Simulation summary

Ba$_{3}$W$_{2}$O$_{9}$ [R$\bar{3}$c, no. 167], (01$\bar{1}$2)-oriented surface by band alignment in G0W0 (on r²SCAN's bands) -> G0W0 ionization potential of the most stable surface 7.52 eV, electron affinity χ at the G_0W_0 level 1.88 eV